Calculated properties

B20 PtAl, -1.6% [001] uniaxial strain
functional: HSE06
DOS within ~0.2 eV of E$_{F}$: 0.150 states/eV per atom
E$_{strained}$ − E$_{unstrained}$: 2.615 meV per atom
σ$_{uniaxial}$ (tensile > 0): -3.863 GPa

Co4PtPd2Ni3 (P4mm), at 20 GPa
functional: PBEsol+SOC
DOS within ~0.2 eV of E$_{F}$: 1.251 states/eV per atom
maximum atom-resolved spin moment: 1.739 Bohr magnetons
largest orbital moment magnitude on any atom: 0.087 Bohr magnetons

Hf2CoCu3Al2 (P3m1)
functional: HSE06
DOS within ~0.2 eV of E$_{F}$: 0.406 states/eV per atom

ScCuTe2 (R-3m)
functional: LDA
DOS within ~0.2 eV of E$_{F}$: 0.125 states/eV per atom

Sr$_{2}$BiI (strontium bismuth iodide) (P4/mmm), fixed Ca$_{2}$BiI cell
functional: HSE06
DOS within ~0.2 eV of E$_{F}$: 0.068 states/eV per atom

TaRh (P21/m)
functional: HSE06
DOS within ~0.2 eV of E$_{F}$: 0.510 states/eV per atom
average electron speed at the Fermi level: 5.733 10⁵ m/s
Voigt–Reuss–Hill shear modulus: 85.87 GPa
VRH-averaged elastic modulus E: 231.3 GPa
isotropic Poisson ratio (VRH): 0.346
v$_{L}$ (polycrystal): 4.938 km s⁻¹

W2AlC (P63/mmc)
functional: r2SCAN
DOS within ~0.2 eV of E$_{F}$: 0.599 states/eV per atom
Voigt–Reuss–Hill shear modulus: 102.8 GPa
VRH-averaged elastic modulus E: 266.8 GPa
C$_{11}$: 320.4 GPa
C$_{12}$: 98.56 GPa
C$_{13}$: 213.9 GPa

Zr$_{4}$RuAlC$_{2}$ (zirconium ruthenium aluminum carbide) (P$\bar{6}$m2), P = 12 GPa
functional: WC
DOS within ~0.2 eV of E$_{F}$: 0.595 states/eV per atom

Co4Ga3Ge (R3)
functional: PBEsol
DOS within ~0.2 eV of E$_{F}$: 0.846 states/eV per atom
electron spin polarization in an energy window around E$_{F}$: -16.35 %
maximum atom-resolved spin moment: 0.560 Bohr magnetons

MgLaIrGe$_{2}$ (magnesium lanthanum iridium germanide) (I$\bar{4}$m2), +3.6% [001] uniaxial strain
functional: HSE06
DOS within ~0.2 eV of E$_{F}$: 0.319 states/eV per atom
E$_{strained}$ − E$_{unstrained}$: 11.63 meV per atom
σ$_{uniaxial}$ (tensile > 0): 5.133 GPa

intermetallic NiPd$_{2}$CuSn$_{4}$ (C2/m)
functional: r2SCAN
DOS within ~0.2 eV of E$_{F}$: 0.443 states/eV per atom

C$_{2}$Si$_{3}$ (Imma), P = 4.5 GPa
functional: GFN1-xTB (tight binding)
remark: doubtful: it relaxed to a cell whose proportions differ from the given one's by over 8%
DOS within ~0.2 eV of E$_{F}$: 0.206 states/eV per atom

intermetallic Zn$_{4}$Cu$_{3}$ (I4/mmm), +3% [110] uniaxial strain
functional: MS-PBEl
DOS within ~0.2 eV of E$_{F}$: 0.225 states/eV per atom

intermetallic SrIr$_{3}$Ga$_{2}$ (P6/mmm), strained +3.38% in shear between [1$\bar{1}$00] and [11$\bar{2}$0]
functional: LDA
remark: doubtful
DOS within ~0.2 eV of E$_{F}$: 0.548 states/eV per atom

YNi4Ga2Al (R-3m)
functional: PBEsol+SOC
DOS within ~0.2 eV of E$_{F}$: 0.492 states/eV per atom

YSb (yttrium antimonide) (Pm$\bar{3}$m), fixed LaSb cell
functional: AM05+SOC
DOS within ~0.2 eV of E$_{F}$: 0.845 states/eV per atom

intermetallic TiMo$_{3}$ (Fm$\bar{3}$m), P = 5 GPa
functional: optB88-vdW
DOS within ~0.2 eV of E$_{F}$: 0.764 states/eV per atom
average electron speed at the Fermi level: 5.977 10⁵ m/s

Sc2AlSi2 (Immm)
functional: optB86b-vdW
DOS within ~0.2 eV of E$_{F}$: 0.503 states/eV per atom

intermetallic MnAl (P4/mmm), -2.25% [001] uniaxial strain
functional: r2SCAN
DOS within ~0.2 eV of E$_{F}$: 0.517 states/eV per atom
average electron speed at the Fermi level: 5.015 10⁵ m/s
electron spin polarization in an energy window around E$_{F}$: -47.02 %
maximum atom-resolved spin moment: 2.762 Bohr magnetons
E$_{strained}$ − E$_{unstrained}$: 1.398 meV per atom
σ$_{uniaxial}$ (tensile > 0): -2.087 GPa
expt.: unstrained MnAl (τ, P4/mmm): ordered moment 1.94 μB (for Mn)

Zr$_{2}$Fe$_{2}$RhPdAl$_{2}$ (P$\bar{4}$m2), fixed Ti$_{2}$Fe$_{2}$RhPdAl$_{2}$ cell
functional: rVV10
DOS within ~0.2 eV of E$_{F}$: 0.490 states/eV per atom

intermetallic ScCuPb (P$\bar{6}$2m), (10$\bar{1}$0) biaxial strain, ε = -1.6%
functional: r2SCAN
DOS within ~0.2 eV of E$_{F}$: 0.170 states/eV per atom
E$_{strained}$ − E$_{unstrained}$: 5.200 meV per atom
mean in-plane normal stress in the tension-positive convention: -2.480 GPa

intermetallic ScNi$_{4}$Zn (F$\bar{4}$3m), +1.5% biaxial strain in (001), no Poisson relaxation
functional: PBEsol
DOS within ~0.2 eV of E$_{F}$: 0.667 states/eV per atom
E$_{strained}$ − E$_{unstrained}$: 6.403 meV per atom
mean in-plane normal stress in the tension-positive convention: 5.321 GPa

MoZrCN (P4mm)
functional: OFR2
DOS within ~0.2 eV of E$_{F}$: 0.571 states/eV per atom

CrS (P63/mmc)
functional: r2SCAN
DOS within ~0.2 eV of E$_{F}$: 0.911 states/eV per atom
average electron speed at the Fermi level: 2.759 10⁵ m/s
maximum atom-resolved spin moment: 3.217 Bohr magnetons
orbital moment m$_{orb}$ of the most strongly magnetic element: -0.019 Bohr magnetons
expt.: CrS (monoclinic, C2/c): ordered moment 3.4 μB (for Cr, neutron diffraction)

CoPd$_{2}$NiSi$_{4}$ (cobalt palladium nickel silicide) (Pm)
functional: vdW-DF3-opt1
DOS within ~0.2 eV of E$_{F}$: 0.263 states/eV per atom

GdCu2P2 (I4/mmm)
functional: PBEsol+SOC
DOS within ~0.2 eV of E$_{F}$: 0.353 states/eV per atom
maximum atom-resolved spin moment: 6.688 Bohr magnetons
largest orbital moment magnitude on any atom: 0.070 Bohr magnetons

LaY3Ag2 (P4/mmm), +1.2% uniaxial strain along [110]
functional: HSE06
DOS within ~0.2 eV of E$_{F}$: 0.926 states/eV per atom
E$_{strained}$ − E$_{unstrained}$: 0.639 meV per atom
σ$_{uniaxial}$ (tensile > 0): 0.736 GPa

intermetallic NaGaBi (C2/m), strained +3.6% in shear between [100] and [010]
functional: TASK
DOS within ~0.2 eV of E$_{F}$: 0.022 states/eV per atom

PdNi3Au3In3 (P3m1)
functional: WC
DOS within ~0.2 eV of E$_{F}$: 0.522 states/eV per atom

NiPtAgCuRu$_{4}$ (Pmm2)
functional: r2SCAN
DOS within ~0.2 eV of E$_{F}$: 1.501 states/eV per atom

SiC (P21/m), at 2.5 GPa
functional: LDA
DOS within ~0.2 eV of E$_{F}$: 0.143 states/eV per atom

La5Ag4Zn (P4/mmm)
functional: r2SCAN
DOS within ~0.2 eV of E$_{F}$: 0.869 states/eV per atom